Calculated properties

Compound; Symmetry; System; Method; Remark; Result
wurtzite GaN; -; Pt interstitial (Ptᵢ), defect charge +3, electron spin 1/2, point symmetry ~C1; r2SCAN on HSE06 geometries; this charge is never the stable one; "net unpaired spin on all gallium atoms combined 0.04 electrons; net unpaired spin on all nitrogen atoms combined 0.51 electrons; net unpaired spin on all platinum atoms combined 0.45 electrons"
α-quartz SiO2; P3221; Ga on Si's site next to Mg on Si's site, charge 0, spin 1/2, about C1 symmetry; DD-PBE0 on HSE06 geometries; -; "net unpaired spin on all gallium atoms combined 0.00 electrons; net unpaired spin on all magnesium atoms combined 0.00 electrons; net unpaired spin on all oxygen atoms combined 1.00 electrons; net unpaired spin on all silicon atoms combined 0.00 electrons"
rock-salt MgO; -; Mg-site Ga neighboring Mg-site Na (GaMg–NaMg), -1 charge state, S = 1/2, near-C2v symmetry; PBEsol on HSE06 geometries; this charge is never the stable one; "net unpaired spin on all gallium atoms combined 0.32 electrons; net unpaired spin on all magnesium atoms combined 0.16 electrons; net unpaired spin on all sodium atoms combined 0.00 electrons; net unpaired spin on all oxygen atoms combined 0.52 electrons"
β-Ga2O3; C2/m; Nb on Ga's site, charge +1, spin 1/2, on the Ga site with 6 O at a mean 2.00 Å, about Cs symmetry; HSE06 hybrid DFT; -; "net unpaired spin on all gallium atoms combined 0.04 electrons; net unpaired spin on all niobium atoms combined 0.79 electrons; net unpaired spin on all oxygen atoms combined 0.17 electrons"
zinc-blende GaP; F-43m; Ga-site W (WGa), net charge +1, total spin 1, approximate point group Td; r2SCAN on HSE06 geometries; -; "net unpaired spin on all gallium atoms combined 0.35 electrons; net unpaired spin on all phosphorus atoms combined 0.24 electrons; net unpaired spin on all tungsten atoms combined 1.41 electrons"
bixbyite In₂O₃; Ia-3; In-site Ga neighboring the O self-interstitial (Ga_In–Oᵢ), defect charge +1, S = 1/2, In position (6 × O, d_avg = 2.19 Å), ~C1 point symmetry; r2SCAN on HSE06 geometries; -; "net unpaired spin on all gallium atoms combined -0.01 electrons; net unpaired spin on all indium atoms combined 0.00 electrons; net unpaired spin on all oxygen atoms combined 1.01 electrons"
Ga1 In1 O4 Zn1; P2/m; Ga-site Rh (RhGa), row-ordered Ga/Zn, charge state -1, S = 1/2, approximate Cs symmetry; HSE06 hybrid DFT; -; "net unpaired spin on all gallium atoms combined 0.00 electrons; net unpaired spin on all indium atoms combined 0.00 electrons; net unpaired spin on all oxygen atoms combined 0.15 electrons; net unpaired spin on all rhodium atoms combined 0.81 electrons; net unpaired spin on all zinc atoms combined 0.03 electrons"